Calculated properties

zinc-blende Si₀.₅Ge₀.₅, interstitial vanadium atom, an ordered alloy, charge +2, spin 3/2, about Td symmetry, nucleus: Ge with 4 Si at 2.39 to 2.40 Å, 4.91 Å from the atom with the most spin, mean of 4 alike by HSE06 hybrid DFT (remark: the isotropic part lacks core polarization) -> isotropic ⁷³Ge hyperfine constant -3.38 MHz, anisotropic ⁷³Ge hyperfine coupling constant b (A∥ = a + 2b) -0.39 MHz
α-quartz GeO2 (P3121), Mg on Ge's site, charge +1, spin 3/2, about C2 symmetry, nucleus: Ge with 4 O at 1.73 to 1.75 Å, 4.03 Å from the atom with the most spin, mean of 2 alike by DD-PBE0 on HSE06 geometries (remark: a lower, rearranged state exists; the ground state is unsure; the isotropic part lacks core polarization) -> isotropic ⁷³Ge hyperfine constant 4.88 MHz, anisotropic ⁷³Ge hyperfine coupling constant b (A∥ = a + 2b) -0.04 MHz
Ge, Si(Ge)-Hᵢ pair, at the measured lattice, charge 0, spin 1/2, about C3v symmetry, nucleus: Ge with 4 Ge at 2.43 to 2.45 Å, 3.71 Å from the atom with the most spin, mean of 3 alike by r2SCAN on HSE06 geometries (remark: this charge is never the stable one; probably depends on the cell's size; the isotropic part lacks core polarization) -> isotropic ⁷³Ge hyperfine constant -14.7 MHz, anisotropic ⁷³Ge hyperfine coupling constant b (A∥ = a + 2b) 0.35 MHz